Simulation summary

CCCC(ads) → 2 C2(ads) on Al3Ta(110) with Al termination | harmonic transition-state theory on optB88-vdW//rev-vdW-DF2 (remark: the same calculation in rev-vdW-DF2 missed its lab check on barriers; a lower minimum than the products' lies just after the saddle) | 300 °C reverse rate constant per site at unit coverages, log10(k/s⁻¹) 9.9
elementary step CNH* → CN* + H* at the Al/Sc-terminated (111) surface of Al3Sc | harmonic transition-state theory on r2SCAN+rVV10//rev-vdW-DF2 (remark: the same calculation in rev-vdW-DF2 missed its lab check on barriers; the surface itself rearranges) | 300 °C reverse rate constant per site at unit coverages, log10(k/s⁻¹) -0.1
the reaction Al(CH3CH(CH2)CH3)* + H* → Al* + CH3CH(CH3)CH3* on Al-terminated θ-CuAl2(001) | harmonic transition-state theory on rev-vdW-DF2 (remark: this method missed its lab check on barriers) | 300 °C reverse rate constant per site at unit coverages, log10(k/s⁻¹) -3.0
the reaction Rh(CH3NC(CH3)NCH2)(CO)2* → Rh(CO)2* + CH3NC(CH3)NCH2* on Rh(111) | harmonic transition-state theory on rev-vdW-DF2 (remark: this method missed its lab check on barriers) | 300 °C reverse rate constant per site at unit coverages, log10(k/s⁻¹) 8.6